First-principles data

Within ωB97X-D3(BJ), the gas-phase oxidative-addition pathway from PtCl2(CO)2 + GeH4 to PtH(GeH3)Cl2(CO)2 is found to have a reaction entropy ΔSr (298 K, 1 bar) of -127.0 J/(mol K) and a ΔZPE_rxn of 6.0 kJ/mol.
Within ωB97X-D3(BJ), the vapor-phase conversion of ZnCl2 and SiH2I2 into ZnClI and SiH2ClI by exchange of ligands is found to have a reaction entropy ΔSr (298 K, 1 bar) of 11.0 J/(mol K) and a ΔZPE_rxn of 0.9 kJ/mol.
Within ωB97X-D3(BJ), the gas-phase ligand exchange SiF4 + GeH4 → SiHF3 + GeH3F is found to have a reaction entropy ΔSr (298 K, 1 bar) of 29.0 J/(mol K) and a ΔZPE_rxn of 2.9 kJ/mol.
Within ωB97X-D3(BJ), the gas-phase ligand exchange Co(Me-amd)2 + Zn(C2H5)2 → Co(Me-amd)(C2H5) + Zn(Me-amd)(C2H5) (Me-amd: N,N'-dimethylacetamidinate) (remark: a ground state's spin is unsure) is found to have a reaction entropy ΔSr (298 K, 1 bar) of 22.2 J/(mol K) and a ΔZPE_rxn of -1.5 kJ/mol.
Within ωB97X-D3(BJ), Br + Al(CH3)2Cl → HBr + Al(CH2)(CH3)Cl (abstraction, gas phase) is found to have a reaction entropy ΔSr (298 K, 1 bar) of 22.9 J/(mol K) and a ΔZPE_rxn of -16.4 kJ/mol.
Within ωB97X-D3(BJ), the gas-phase oxidative-addition pathway from Pt(CH3)2(CO)2 + Cl2 to Pt(CH3)2Cl2(CO)2 is found to have a reaction entropy ΔSr (298 K, 1 bar) of -158.3 J/(mol K) and a ΔZPE_rxn of 6.6 kJ/mol.
Within ωB97X-D3(BJ), the gas-phase conversion of SiHFI2 to SiF2I2 via protonolysis by HF with release of H2 is found to have a reaction entropy ΔSr (298 K, 1 bar) of -30.7 J/(mol K) and a ΔZPE_rxn of -12.7 kJ/mol.
the gas-phase protolysis Ni(CH2CHCH2)Cp + CH3CH2OH → Ni(CH2CHCH2)(CH3CH2O) + CpH was studied in ωB97X-D3(BJ), where its reaction entropy ΔSr (298 K, 1 bar) equals 15.7 J/(mol K) and its ΔZPE_rxn equals -3.1 kJ/mol.
Within ωB97X-D3(BJ), the gas-phase activation of H2O by Ir(Me-amd)(CO) to give the oxidative addition product IrH(Me-amd)(OH)(CO) (Me-amd: N,N'-dimethylacetamidinate) is found to have a reaction entropy ΔSr (298 K, 1 bar) of -162.4 J/(mol K) and a ΔZPE_rxn of 5.4 kJ/mol.
the gas-phase ligand exchange RuF5 + Al(C2H5)3 → Ru(C2H5)F4 + Al(C2H5)2F was studied in ωB97X-D3(BJ), where its reaction entropy ΔSr (298 K, 1 bar) equals 23.8 J/(mol K) and its ΔZPE_rxn equals 3.5 kJ/mol.
Within ωB97X-D3(BJ), the gas-phase conversion of Al(CH3)(OH)Cl to Al(OH)2Cl via protonolysis by H2O with release of CH4 is found to have a reaction entropy ΔSr (298 K, 1 bar) of -18.8 J/(mol K) and a ΔZPE_rxn of 3.8 kJ/mol.